Simulation summary

With rev-vdW-DF2, we obtain for an ordered monolayer of the phosphonic acid C6H2F5O3P (R-PO(OH)2 → RPO3H* + H*, R = pentafluorophenyl, H* on a surface anion) on clean α-Al<sub>2</sub>O<sub>3</sub>(0001) surface (3.41 molecules per nm², 2 per cell) (remark: this kind of calculation missed its lab check; such changes were mostly too negative; protons moved, so the layer isn't quite the equation's product; includes a rearrangement of the surface) a ΔΦ (vacuum level shift, no band bending) of 1.30 eV. With optB88-vdW on rev-vdW-DF2 geometries, we obtain for an ordered monolayer of the thiol C11H25NS (R-SH → RS* + H*, R = 11-aminoundecyl, H* on a surface anion) on bare monoclinic HfO2(001) (3.79 molecules per nm², 1 per cell) (remark: this kind of calculation missed its lab check; such changes were mostly too negative; the surface may rebuild to a lower form) a ΔΦ (vacuum level shift, no band bending) of -1.15 eV. Calculations on an ordered monolayer of the phosphonic acid C7H9O3P (R-PO(OH)2 → RPO3H* + ½ H2, R = benzyl) on bare Rh(111) substrate (3.22 molecules per nm², 1 per cell) with BEEF-vdW on rev-vdW-DF2 geometries (remark: this kind of calculation missed its lab check; such changes were mostly too negative) yield a work function shift ΔΦ on coating of -0.93 eV. With BEEF-vdW on rev-vdW-DF2 geometries, we obtain for an ordered monolayer of the thiol C4H10S (R-SH → RS* + ½ H2, R = butyl) on bare ZrN(100) (4.77 molecules per nm², 1 per cell) (remark: this kind of calculation missed its lab check; such changes were mostly too negative) a work function shift ΔΦ on coating of 0.97 eV. Calculations on an ordered monolayer of the phosphonic acid C2H7O3P (R-PO(OH)2 → RPO3H* + ½ H2, R = ethyl) on bare Au(111) (4.58 molecules per nm², 1 per cell) with optB88-vdW on rev-vdW-DF2 geometries (remark: this kind of calculation missed its lab check; such changes were mostly too negative; noisy by about 0.05 eV; without the herringbone reconstruction) yield a work function shift ΔΦ on coating of -1.15 eV. Calculations on an ordered monolayer of the phosphonic acid C12H27O3P (R-PO(OH)2 → RPO3* + H2, R = dodecyl) on bare Pt(111) substrate (3.75 molecules per nm², 1 per cell) with BEEF-vdW on rev-vdW-DF2 geometries (remark: this kind of calculation missed its lab check; such changes were mostly too negative) yield a work function shift ΔΦ on coating of -1.20 eV. With rev-vdW-DF2, we obtain for an ordered monolayer of the carboxylic acid C13H26O2 (R-COOH → RCOO* + H*, R = dodecyl, H* on a surface anion) on bare tetragonal SrTiO3(001), SrO-ended (3.3 molecules per nm², 1 per cell) (remark: this kind of calculation missed its lab check; such changes were mostly too negative) a ΔΦ (vacuum level shift, no band bending) of 1.50 eV. With r2SCAN+rVV10 on rev-vdW-DF2 geometries, we obtain for an ordered monolayer of the alkyne C8H6 (R-C≡CH → RCC* + ½ H2, R = phenyl) on bare TiN(100) (3.2 molecules per nm², 2 per cell) (remark: this kind of calculation missed its lab check; such changes were mostly too negative) a work function shift ΔΦ on coating of 1.10 eV. Calculations on an ordered monolayer of the phosphonic acid C4H11O3P (R-PO(OH)2 → RPO3H* + ½ H2, R = butyl) on bare Re(0001) (3.81 molecules per nm², 1 per cell) with r2SCAN+rVV10 on rev-vdW-DF2 geometries (remark: this kind of calculation missed its lab check; such changes were mostly too negative) yield a work function shift ΔΦ on coating of -2.56 eV. With r2SCAN+rVV10 on rev-vdW-DF2 geometries, we obtain for an ordered monolayer of the carboxylic acid C3H6O2 (R-COOH → RCOO* + ½ H2, R = ethyl) on bare Al(111) substrate (4.15 molecules per nm², 2 per cell) (remark: this kind of calculation missed its lab check; such changes were mostly too negative; a thicker slab binds a little more weakly) a work function shift ΔΦ on coating of -1.78 eV. With BEEF-vdW on rev-vdW-DF2 geometries, we obtain for an ordered monolayer of the alkyne C6H10 (R-C≡CH → RCC* + ½ H2, R = butyl) on bare (110)-oriented RuAl surface (3.99 molecules per nm², 1 per cell) (remark: this kind of calculation missed its lab check; r2SCAN+rVV10's magnetism here may be an artefact; such changes were mostly too negative) a work function shift ΔΦ on coating of -0.67 eV. Calculations on an ordered monolayer of the carboxylic acid C13H23F3O2 (R-COOH → RCOO* + H*, R = 12,12,12-trifluorododecyl, H* on a surface anion) on bare (10-10)-oriented GaN surface (4.06 molecules per nm², 2 per cell) with r2SCAN+rVV10 on rev-vdW-DF2 geometries (remark: this kind of calculation missed its lab check; such changes were mostly too negative) yield a ΔΦ (vacuum level shift, no band bending) of 0.26 eV. Calculations on an ordered monolayer of the alkene C8H8 (Ge-H* + R-CH=CH2 → Ge-CH2CH2R*, R = phenyl) on H–Ge(111) (one H on each surface Ge) (3.61 molecules per nm², 2 per cell) with r2SCAN+rVV10 on rev-vdW-DF2 geometries (remark: this kind of calculation missed its lab check; such changes were mostly too negative) yield a ΔΦ (vacuum level shift, no band bending) of -0.47 eV. With optB88-vdW on rev-vdW-DF2 geometries, we obtain for an ordered monolayer of the amine C8H19N (R-NH2 → RNH2*, R = octyl) on bare Ni(111) substrate (5.5 molecules per nm², 2 per cell) (remark: this kind of calculation missed its lab check; such changes were mostly too negative; noisy by about 0.05 eV; not every molecule is bonded to the surface) a work function shift ΔΦ on coating of -2.18 eV. Calculations on an ordered monolayer of the alcohol C10H5F17O (R-OH → RO* + ½ H2, R = 1H,1H,2H,2H-perfluorodecyl) on bare W(110) substrate (2.36 molecules per nm², 1 per cell) with rev-vdW-DF2 (remark: this kind of calculation missed its lab check; such changes were mostly too negative) yield a work function shift ΔΦ on coating of -0.87 eV. Calculations on an ordered monolayer of the thiol C11H22S (R-SH → RS* + ½ H2, R = undec-10-enyl) on bare Ir(111) substrate (4.49 molecules per nm², 2 per cell) with BEEF-vdW on rev-vdW-DF2 geometries (remark: this kind of calculation missed its lab check; such changes were mostly too negative) yield a work function shift ΔΦ on coating of -1.63 eV.